Calculated properties

MgZrN2 (R-3m), Li on Mg's site | DD-RSH-CAM | (0/-) level relative to the valence band maximum 0.00 eV | (0/-) level's depth below the conduction band minimum 2.23 eV